Computed values

Task: estimate the transition-state theory on optB88-vdW//r²SCAN+rVV10 result for the reaction O-H* + ZrCl4 → O-ZrCl3* + HCl at a full inhibitor layer of butanethiol (bound by BuSH + OH* → C4H9S* + H2O; 3.3 per nm²), less one molecule per cell, on a-HfO2 with a surface OH coverage of 6.7 per nm² (1.19 nm² supercell, gas pressure 10 Pa) (remark: not checked against measurements; an unconfirmed saddle; one patch of a glass that a learned potential made; with estimated vibrations).
Answer: Arrhenius Ea of the reaction from the adsorbed state at 250 °C 0.91 eV, lg(k/s⁻¹) for the reaction starting from the adsorbed state, 250 °C 4.4, log10 of the rate constant of the reverse reaction in s⁻¹ at 250 °C 12.5 and log10 of the reaction probability per surface collision at 250 °C 0.0

Q: What does optB88-vdW//r²SCAN+rVV10 give for tris(methylcyclopentadienyl)yttrium adsorbed on a full inhibitor layer of butanethiol (bound by BuSH → C4H9S* + ½ H2; 5.6 per nm²) on bare TiN(100) (1.78 nm² cell) (remark: not checked against measurements; its electronic state is in doubt; the reference layer relaxed to a lower form)?
A: The E_ads of the molecule (negative = bound) is -0.76 eV.

Q: What does optB88-vdW//r²SCAN+rVV10 give for Mo(CO)6 adsorbed on a full inhibitor layer of trimethoxy(phenyl)silane (bound by SiPh(OMe)3 → SiC9H13O3* + ½ H2; 1.3 per nm²) on clean tungsten (110) surface (1.48 nm² supercell) (remark: not checked against measurements)?
A: The E_ads of the molecule (negative = bound) is -0.86 eV.

Task: estimate the transition-state theory on HSE06-D3(BJ)//r²SCAN+rVV10 result for the reaction Mo(PhEt)2 → Mo(PhEt)* + PhEt (Mo(PhEt)2 = bis(ethylbenzene)molybdenum) on amorphous SiO2 with 4.1 Si-CH3 per nm² (1.45 nm² cell, gas at 10 Pa) (remark: r2SCAN+rVV10 missed its lab check on sticking probabilities; a higher saddle may lie on the way; a lower path may exist; an unconfirmed saddle; from a constrained structure, not a true saddle; may include the release of crowding strain; one patch of a glass that a learned potential made; the slab may have a lower form).
Answer: log10 of the net rate per site in s⁻¹ at 150 °C, ignoring competing reactions -20.8, log10 of the net rate per site in s⁻¹ at 250 °C, ignoring competing reactions -15.9, log10 of the net rate per site in s⁻¹ at 350 °C, ignoring competing reactions -12.6 and log10 of the net rate per site in s⁻¹ at 450 °C, ignoring competing reactions -10.2